Simulation summary

compound, system, theory, remark, average length of the bonds to vanadium [Å], ECN of V, average length of the bonds to titanium [Å], ECN of Ti, average length of the bonds to lithium [Å], ECN of Li
α-PbO2-type TiO2 with 3 V and 1 Li both substituting for Ti per 16 formula units, "lowest-energy config. found, stress σ = 0, s.g. P1", r²SCAN+rVV10, not checked against measurements; the α-PbO2-type cell's phonons weren't tested, 1.780, 4.2, 1.933, 5.4, 2.071, 5.8